DFT results

LAK on r2SCAN geometries run on amorphous InGaZnO4 of low density (5.24 g/cm³), 24 In atoms, defect-free, quenched sample 4 (remark: such values missed their lab check, which had only other elements; a learned potential made the glass) finished: all-site mean magnitude of C_Q (e²qQ/h) for ¹¹⁵In = 218 MHz, mean absolute value of C_Q (e²qQ/h) for ¹¹⁵In in the 18 InO5 polyhedra = 208 MHz, mean absolute value of C_Q (e²qQ/h) for ¹¹⁵In in the 4 InO6 polyhedra = 220 MHz